Simulation summary

Compound & Case & Functional & Remark & Result \\
\hline
amorphous SiO₂ with 4.1 OH/nm² & reaction [C2H3O2]* + AlMe2(OiPr) → Me* + [C2H3O2]AlMe(OiPr) (AlMe2(OiPr) = isopropoxodimethylaluminium) at a full inhibitor layer of acetic acid (bound by AcOH + OH* → C2H3O2* + H2O; 3.4 per nm²), 1.45 nm² cell, gas at 10 Pa & transition-state theory on HSE06-D3(BJ)//r2SCAN+rVV10 & not checked against measurements; an unconfirmed saddle; one patch of a glass that a learned potential made; the slab has a lower form; with estimated vibrations & log10 of the rate constant of the reaction from the adsorbed state in s⁻¹ (250 °C) -4.0 \\
a-Si₃N₄ slab terminated by NH₂ (4.3 nm⁻²) and NH (4.3 nm⁻²) & reaction [C2H3O2]* + HfCl4 → Cl* + [C2H3O2]HfCl3 at a full inhibitor layer of acetic acid (bound by AcOH + NH2* → C2H3O2* + NH3; 4.3 per nm²), less one molecule per cell,, 1.16 nm² cell, gas at 10 Pa & transition-state theory on HSE06-D3(BJ)//r2SCAN+rVV10 & not checked against measurements; its edge-sharing tetrahedra may be unusually reactive; one patch of a glass that a learned potential made; the slab has a lower form; with estimated vibrations & log10 of the rate constant of the reaction from the adsorbed state in s⁻¹ (250 °C) -10.4 \\
TiN(111) ending in a complete oxygen layer at the would-be nitrogen sites, with every third O atom bonded to H & reaction H2 → H* + H*, 0.93 nm² cell, gas at 10 Pa & transition-state theory on optB88-vdW//r2SCAN+rVV10 & r2SCAN+rVV10 missed its lab check on barriers; with estimated vibrations & log10 of the rate constant of the reaction from the adsorbed state in s⁻¹ (250 °C) -15.4 \\
bare W(110) & reaction Mo(C6H6)2 → Mo(C6H6)* + C6H6* at a full inhibitor layer of acetic acid (bound by AcOH → C2H3O2* + ½ H2; 7.4 per nm²), 1.48 nm² cell, gas at 10 Pa & transition-state theory on optB88-vdW//r2SCAN+rVV10 & not checked against measurements; a surface atom is drawn up, over an unknown barrier; from a constrained structure, not a true saddle; includes a rearrangement of the surface; its electronic state is in doubt; the inhibitors move aside, over an unknown barrier; with estimated vibrations & log10 of the rate constant of the reaction from the adsorbed state in s⁻¹ (250 °C) -74.9 \\
amorphous Al2O3 with 7.2 OH per nm² & reaction [C2H3O2]* + AlMe3 → Me* + [C2H3O2]AlMe2* (AlMe3 = trimethylaluminium) at a full inhibitor layer of acetic acid (bound by AcOH + OH* → C2H3O2* + H2O; 5.4 per nm²), less one molecule per cell,, 1.11 nm² cell, gas at 10 Pa & transition-state theory on optB88-vdW//r2SCAN+rVV10 & not checked against measurements; one patch of a glass that a learned potential made; the reference layer relaxed to a lower form; the slab has a lower form; with estimated vibrations & log10 of the rate constant of the reaction from the adsorbed state in s⁻¹ (250 °C) -5.3 \\
amorphous HfO₂ with 6.7 OH/nm² & reaction O-[C3H9Si]* + HfI4 → O-HfI3* + [C3H9Si]I at a full inhibitor layer of (dimethylamino)trimethylsilane (bound by SiMe3(NMe2) + H* → SiC3H9* + C2H7N; 2.5 per nm²), less one molecule per cell,, 1.19 nm² cell, gas at 10 Pa & transition-state theory on rev-vdW-DF2//r2SCAN+rVV10 & not checked against measurements; one patch of a glass that a learned potential made; with estimated vibrations & log10 of the rate constant of the reaction from the adsorbed state in s⁻¹ (250 °C) 0.7 \\
clean copper (111) surface & reaction Ru(tmm)(CO)3 → Ru(tmm)(CO)2* + CO* (Ru(tmm)(CO)3 = tricarbonyl(trimethylenemethane)ruthenium) at a full inhibitor layer of CF3COOH (bound by CF3COOH → C2O2F3* + ½ H2; 6.1 per nm²), less one molecule per cell,, 1.48 nm² cell, gas at 10 Pa & transition-state theory on optB88-vdW//r2SCAN+rVV10 & not checked against measurements; a surface atom is drawn up, over an unknown barrier; an unconfirmed saddle; the inhibitors move aside, over an unknown barrier; with estimated vibrations & log10 of the rate constant of the reaction from the adsorbed state in s⁻¹ (250 °C) -4.9 \\
hydroxylated monoclinic ZrO2(-111), with 4.5 bridging OH per nm² & reaction O-[C5H13O2Si]* + MoO2Cl2 → O-MoOCl2(O[C5H13O2Si])* at a full inhibitor layer of trimethoxy(propyl)silane (bound by Si(nPr)(OMe)3 + H* → SiC5H13O2* + CH4O; 2.3 per nm²), 1.33 nm² cell, gas at 10 Pa & transition-state theory on rev-vdW-DF2//r2SCAN+rVV10 & not checked against measurements; from a constrained structure, not a true saddle; the true top may be higher; with estimated vibrations & log10 of the rate constant of the reaction from the adsorbed state in s⁻¹ (400 °C) 4.1 \\
Si(100)-(2×1), with one H on each dimer atom & reaction Si-H* + SiH3(NSi2H6) → Si-NSi2H6* + SiH4, 1.18 nm² cell, gas at 10 Pa & transition-state theory on optB88-vdW//r2SCAN+rVV10 & r2SCAN+rVV10 missed its lab check on sticking probabilities; the saddle covers only part of the step; with estimated vibrations & log10 of the rate constant of the reaction from the adsorbed state in s⁻¹ (250 °C) -5.3 \\
clean ruthenium (0001) surface & reaction [C5H14NSi]* + Hf(NEtMe)4 → NEtMe* + [C5H14NSi]Hf(NEtMe)3* (Hf(NEtMe)4 = tetrakis(ethylmethylamido)hafnium) at a full inhibitor layer of (dimethylamino)trimethylsilane (bound by SiMe3(NMe2) → SiC5H14N* + ½ H2; 1.9 per nm²), 1.57 nm² cell, gas at 10 Pa & transition-state theory on rev-vdW-DF2//r2SCAN+rVV10 & not checked against measurements; from a constrained structure, not a true saddle; with estimated vibrations & log10 of the rate constant of the reaction from the adsorbed state in s⁻¹ (250 °C) -17.5 \\
clean molybdenum (110) surface & reaction Ru(EtCp)2 → Ru(EtCp)* + EtCp* (Ru(EtCp)2 = bis(ethylcyclopentadienyl)ruthenium) at a full inhibitor layer of butanethiol (bound by BuSH → C4H9S* + ½ H2; 5.9 per nm²), less one molecule per cell,, 1.54 nm² cell, gas at 10 Pa & transition-state theory on optB88-vdW//r2SCAN+rVV10 & not checked against measurements; from a constrained structure, not a true saddle; the inhibitors move aside, over an unknown barrier; the top may be a constrained point on the way into the layer; with estimated vibrations & log10 of the rate constant of the reaction from the adsorbed state in s⁻¹ (250 °C) -18.2 \\
amorphous Ta₂O₅ with 4.7 OH/nm² & reaction O-[C5H13O2Si]* + HfCl4 → O-HfCl3* + [C5H13O2Si]Cl at a full inhibitor layer of trimethoxy(propyl)silane (bound by Si(nPr)(OMe)3 + H* → SiC5H13O2* + CH4O; 1.6 per nm²), less one molecule per cell,, 1.27 nm² cell, gas at 10 Pa & transition-state theory on rev-vdW-DF2//r2SCAN+rVV10 & not checked against measurements; one patch of a glass that a learned potential made; the slab has a lower form; with estimated vibrations & log10 of the rate constant of the reaction from the adsorbed state in s⁻¹ (250 °C) -11.0 \\